With HSE06, we obtain for a (100)-oriented surface of tetragonal In$_4$GaAs$_4$Sb in I$\bar{4}$m2 (thickness t = 4.3 Å) an electron affinity of 3.79 eV. Calculations on a (100)-oriented surface of monoclinic Pb$_3$Sn$_2$Se$_2$Te$_3$ in C2/m (thickness t = 12.8 Å) with LDA yield an electron affinity of 4.18 eV. Calculations on a (010)-oriented surface of orthorhombic HgZn$_2$Te$_3$ in Imm2 (thickness t = 19.7 Å) with HSE06 yield an electron affinity of 3.84 eV. Calculations on a (11$\bar{2}$0) thin film of Rb$_2$K$_2$BeAs$_2$ (approximately 8 Å thick, indexed in the ordered unit cell, with Zn on the outermost Be sites) with PBEsol yield an electron affinity of 2.53 eV. Calculations on the (001) surface of SnGeO4 in Pmmm (9.8 Å film) with BEEF-vdW yield an electron affinity of 5.91 eV. With PBEsol, we obtain for a (110)-oriented surface of orthorhombic HgZnSSe in P222$_1$ (thickness t = 8.1 Å) an electron affinity of 4.36 eV. Calculations on a 2D form of rhombohedral HfSnPtSe$_6$ in R3 (thickness 1 layer) with optB88-vdW yield an electron affinity of 4.97 eV. Calculations on a (100)-oriented surface of tetragonal Ag$_2$AuVS$_4$ in I$\bar{4}$2m (thickness t = 5.5 Å) with r2SCAN yield an electron affinity of 5.02 eV. With optPBE-vdW, we obtain for a (001)-oriented surface of orthorhombic TlFeBr$_3$ in Pnma (thickness t = 15.1 Å) an electron affinity of 4.56 eV. With HSE06, we obtain for a (11$\bar{2}$0)-oriented surface of rhombohedral MgHg$_2$ZnTe$_4$ in R3m (thickness t = 4.5 Å) an electron affinity of 3.20 eV. With PBEsol, we obtain for a (11$\bar{2}$0)-oriented surface of hexagonal Sc$_2$CS in P6$_3$/mmc (thickness t = 3.4 Å) an electron affinity of 2.79 eV. With PBEsol, we obtain for a (110)-oriented surface of monoclinic Hg$_2$InSe in C2/m (thickness t = 7.8 Å) an electron affinity of 4.12 eV.